{"formula": "monoclinic hafnium oxide", "sg": "P2₁/c", "case": "complex of a Lu atom occupying a Hf lattice site and an O monovacancy, in its lowest form at each charge", "xc": "DFT-HSE06", "remark": "its two charges lie on unlike sites or axes; not checked against measurements", "E(+1/0) - E_VBM [eV]": 3.91, "pressure coefficient of ε(+1/0) − EV [meV/GPa]": -6, "d[EC − ε(+1/0)]/dP [meV/GPa]": 7}
{"formula": "isolated Zr atom adsorbed at the B-type ledge of Au(111) (triangular microfacet geometry)", "xc": "r2SCAN+rVV10", "remark": "this method missed its lab check on barriers", "hop barrier on the terrace at the top of the step [eV]": 0.086}
{"formula": "H/β-Si₃N₄(0001) (reconstructed, no other adsorbates, H coverage 18.7 nm⁻²)", "case": "1.50 nm² cell", "xc": "r2SCAN+rVV10", "remark": "a rebuilt layer, which a real surface needn't reach", "mean net atomic charge (Bader) before modification, surface N that gains 1 added H neighbors [e]": -2.33, "mean Bader charge of surface N bonded to 1 added H, after modification [e]": -2.01, "⟨d(N–Si)⟩ of the intact back bonds before modification for surface N bonded to 1 of the added H atoms [Å]": 1.726, "mean N–Si back-bond length after modification, intact back bonds of surface N bonded to 1 added H [Å]": 1.715}
{"formula": "clean Al(100) + 12.6 F/nm²", "case": "recoil ejection of Al from the surface, kick along the outward normal to the Al atom, which has 6 Al-F and 2 Al-Al bonds to the surface and lies 1.16 Å below the highest atom, 1.27 nm² cell at 0 K, one trajectory after a recoil of 13.11 eV", "xc": "r2SCAN molecular dynamics", "normal component of the Al kinetic energy after 62.16 fs [eV]": 2.52, "normal component of the Al kinetic energy after 73.31 fs [eV]": 1.91, "normal component of the Al kinetic energy after 89.49 fs [eV]": 1.16, "normal component of the Al kinetic energy after 108.47 fs [eV]": 0.83, "normal component of the Al kinetic energy after 131.36 fs [eV]": 0.61}
{"formula": "bare (0001) surface of α-Al₂O₃", "case": "C atom (bonded to H and 2 C; one of 3 alike) of intact adsorbed pyridine, coverage 0.73 per nm²", "xc": "r2SCAN ΔSCF on r2SCAN+rVV10 geometries", "remark": "not checked against measurements; less sure, as electrons probably drifted into a level that the hole pulls down", "core-level C 1s binding-energy shift relative to C bonded to H and 2 C in gaseous pyridine, a mean over 3 such atoms [eV]": 0.55, "final-state (screening) part of the C 1s shift (relative to C bonded to H and 2 C in gaseous pyridine, a mean over 3 such atoms) [eV]": -0.87}
{"formula": "GaAs (F-43m) with Hg replacing 1.56% of the Ga atoms (3.4×10²⁰ cm⁻³)", "case": "periodic array of neutral dopants, at the undoped r2SCAN lattice, no spin-orbit coupling", "xc": "TASK on r2SCAN geometries", "remark": "not checked against measurements", "energy of the lowest VBM-derived level in the doped crystal relative to the undoped VBM [eV]": -0.369, "Bloch spectral weight of the lowest level of the split VBM [%]": 15, "energy of the second-lowest VBM-derived level in the doped crystal relative to the undoped VBM [eV]": 0.117, "spectral weight of the second-lowest VBM-derived level [%]": 84}
{"formula": "(111)-oriented polar orthorhombic HfO₂ (space group Pca2_1) between short-circuited (0001)-oriented ruthenium electrodes", "case": "6 cation planes thick, hcp Ru strained to fit the film, abrupt single-domain model, polarization counted from cubic fluorite, with 1/2 O added for each outermost cation at its top interface, polarized away from the top interface", "xc": "TASK on r2SCAN+rVV10 geometries", "remark": "not checked against measurements", "electric field across the film thickness (negative when opposing the polarisation) [MV/cm]": -2.7}
{"formula": "Si2CN4", "sg": "Aea2", "case": "interstitial Ru", "xc": "DFT-r2SCAN", "remark": "the spin is unsure; a lower state may be missing", "N_unpaired (q = +3)": 1, "N_unpaired (q = +1)": 1, "N_unpaired (q = 0)": 0.0, "N_unpaired (q = -2)": 0.0, "N_unpaired (q = -3)": 1, "N_unpaired (q = -4)": 0.0}
{"formula": "glassy La₂O₃", "case": "reaction La-O + H2 → La-H + H-O of one molecule with one La-O bond, at one 2.41 Å bond picked as typical, with the attacked La bonded to 7 O, and the leaving O to 3 La at angles of 104° and 122° to the bond", "xc": "r2SCAN+rVV10", "remark": "barely checked against measurements; a learned potential made the glass; other bonds change too; probably about 0.2 eV too low, to judge by coupled cluster on molecules; the search is unsure in glasses with a metal; the attacked bond doesn't fully break; includes a lasting rearrangement of the glass; the product is barely a minimum", "transition state energy ETS (referenced to the free gas and pristine glass) [eV]": 0.96}
{"formula": "amorphous SiO₂ with 1.4 free OH per nm²", "case": "reaction Si* + 4 CH3COOH(g) → Si vacancy holding 4 H + Si(CH3COO)4(g) at a top Si atom (originally bonded to 4 O), 1.45 nm² cell", "xc": "HSE06-D3(BJ)//r2SCAN+rVV10", "remark": "r2SCAN+rVV10 missed its lab check on which materials etch; a state may be metastable; another Si also takes a fifth neighbour, which the equation doesn't show; one patch of a glass that a learned potential made; the site is in a strained three-membered ring; the surface is metastable, as it has a lower form", "energy change of the overall reaction per etched atom [eV]": -1.62}
{"formula": "adsorbed CH₃C(CH₂)NC(CH₂)NC(CH₃)CH₃ → adsorbed CH₃C(CH₂)NC(CH₂)NC(CH₂)CH₃ + adsorbed H on η2-CuAl(001) with Al/Cu termination, lattice axes labelled so that b < c < a", "xc": "RPBE//rev-vdW-DF2", "activation energy from the adsorbed reactant [eV]": 0.93}
{"formula": "diamond cubic silicon", "case": "complex of an In substitutional and a Pt substitutional, charge 0, spin 1/2, about Cs symmetry, nucleus: Si with 4 Si at 2.36 Å, 7.85 Å from the atom with the most spin, mean of 2 alike", "xc": "DFT-HSE06", "remark": "the isotropic part lacks core polarization", "²⁹Si a_iso [MHz]": -10.9, "anisotropic HF interaction constant b for ²⁹Si (defined by A∥ = a + 2b) [MHz]": -2.30}
{"formula": "amorphous In-Ga-Zn oxide (In:Ga:Zn = 1:2:1)", "case": "O atom (bonded to 1 In, 2 Ga and 1 Zn; to 1 In and 2 Ga without the defect; 1.97 Å from the defect) at an O vacancy with one H 3.9 Å away (charge -1; as H on metal; the missing O was bonded to 1 In and 2 Ga; the metals nearest to the vacant site are In at 1.4 Å, Ga at 1.7 Å, Zn at 2.2 Å, Ga at 2.8 Å and Zn at 3.6 Å)", "xc": "LAK on r2SCAN geometries", "remark": "such values missed their lab check; a learned potential made the glass; metals trap two of the electrons, and in HSE06 such forms are almost never as stable as charge +1", "¹⁷O C_Q [MHz]": 3.42}
{"formula": "amorphous In-Ga-Zn oxide (In:Ga:Zn = 1:3:2)", "case": "O atom (bonded to 1 In, 1 Ga and 2 Zn at 1.88 to 2.27 Å), defect-free, quenched sample 6", "xc": "LAK on r2SCAN geometries", "remark": "such values missed their lab check; a learned potential made the glass", "¹⁷O C_Q [MHz]": 2.84}
{"formula": "outward migration of atomic carbon at the silicon-terminated (111) surface of NiSi₂", "case": "2.0 C atoms/nm², from its most stable site 2.58 to 5.16 Å deep to that up to 2.58 Å deep", "xc": "rev-vdW-DF2", "remark": "not checked against measurements; a whole plane shifted sideways, so it may depend on the slab's size; not the effective barrier, as the route passes a lower minimum that would trap the atom", "saddle-point energy relative to the initial site, ZPE not included [eV]": 0.45}
{"formula": "3C-silicon carbide", "sg": "F-43m", "case": "Sc atom occupying a Si lattice site, 3C polytype, charge 0, spin 1/2, about C3v symmetry, nucleus: Si with 4 C at 1.88 to 1.89 Å, 3.3 Å from the atom with the most spin, mean of 3 alike", "xc": "r2SCAN on HSE06 geometries", "remark": "the isotropic part lacks core polarization", "²⁹Si a_iso [MHz]": 3.22, "anisotropic HF interaction constant b for ²⁹Si (defined by A∥ = a + 2b) [MHz]": -0.37}